DFT results

At the r2SCAN meta-GGA level, MoTiC2 (space group P-6m2) shows a computed electronic band gap of 0.00 eV. At the SevenNet-l3i5 (machine-learned potential) level, the (100) ordered W0.5Mo0.5 surface (space group No. 65) (thickness t = 9.4 Å) shows an E_surf of 4.39 J/m^2. At the rev-vdW-DF2 level, P substituting for Te in 2H-WTe2 (space group P63/mmc) (6.25% P) shows an a-axis length of 3.526 angstrom, a cell length c of 13.90 angstrom, an average distance from the dopant site to its 3 nearest neighbors of 2.412 angstrom and a lattice volume change on a per-atom basis of -2.109 %. At the PBEsol+D3(BJ) level, a neutral missing Ga atom (site 1 of 3) in ordered Ga0.6Al0.4P (space group No. 8) (30-site supercell) shows a computed widest gap in the density of states around EF of 0.996 eV and a computed HOMO-LUMO gap of 0.000 eV. According to EAM (force field), the (0001) Pb2Mo surface (space group No. 180) (thickness t = 7.6 Å) has an E_surf of 0.53 J/m^2. At the MACE-MPA-0 (machine-learned potential) level, a neutral Zn vacancy (next to 1 Se and 3 Te) in Zn2Cd2Se3Te (space group P3m1) (32-atom cell, from the pure elements) shows an E_form of 2.05 eV. According to r2SCAN meta-GGA, the (11-20) PbSbAsO6 surface (space group No. 149) (thickness t = 5.2 Å) has a CBM depth below vacuum of 3.86 eV. At the Stillinger-Weber (force field) level, Zn2Hg2Se2TeS (space group No. 160) shows a G_Hill of 25.30 GPa, a Young's modulus (Voigt–Reuss–Hill average) of 67.40 GPa, an elastic constant C11 of 107.6 GPa, an elastic constant C12 of 53.30 GPa, an elastic constant C13 of 44.53 GPa and an elastic constant C33 of 103.0 GPa. According to DFT (PBEsol), the (0001) surface of Fe3Ni2 (space group R-3m) (4.1 Å film) has a total magnetic moment per atom of 1.98 μB/atom. According to DFT (PBEsol), a neutral missing Sn atom (6-fold site) in Sn3Pt2 (space group No. 194) (30-site supercell) (remark: doubtful) has a DOS within ~0.4 eV of EF of 0.379 states/eV per atom. According to r2SCAN meta-GGA, ilmenite sodium bismuthate (space group No. 148) has a formation energy from the elements of -1.28 eV atom⁻¹. At the MACE-MPA-0 (machine-learned potential) level, PtCo (space group No. 51) (remark: without LO-TO splitting) shows an ω_max(Γ) of 211 1/cm.